Calculated properties

| Formula | System | Method | Remark | Distance from the attacked B to the leaving O [Å] | Distance from the attacked B to the molecule's Br [Å] | Distance from the molecule's Br to the transferred H [Å] | Distance from the leaving O to the transferred H [Å] |
|---|---|---|---|---|---|---|---|
| Si28B6P4O75 glass (a borophosphosilicate with Si, B and P in the atomic proportions 14:3:2) | reaction B-O + HBr → B-Br + H-O of one molecule with one B-O bond, a single B–O bond of 1.38 Å picked for a low-lying TS, where the attacked B has 3 O neighbours and the leaving O has 1 B and 1 Si, inclined at 127° to the bond, in the reacted structure | r2SCAN+rVV10 | the glass is a bond-switching model | 2.69 | 1.95 | 4.27 | 0.97 |